Simulation summary

PBE run on orthorhombic YTaO4 (yttrium tantalate) (space group Pbcn) finished: directional harmonic mean hole mass ⟨1/m_h*⟩⁻¹ = 3.163 mₑ
r2SCAN run on tetragonal NaBiTi2O6 (sodium bismuth titanate) (space group P4mm), (001) in-plane biaxial strain of +1% finished: directional harmonic mean hole mass ⟨1/m_h*⟩⁻¹ = 1.558 mₑ